1. amorphous InGaZnO4 (cooled at 270 K/ps), O atom (bonded to 1 In and 3 Zn at 1.97 to 2.20 Å), defect-free, quenched sample 4: r2SCAN with semicore states (remark: such values missed their lab check; a learned potential made the glass) ¹⁷O quadrupole coupling constant (C_Q) 2.21 MHz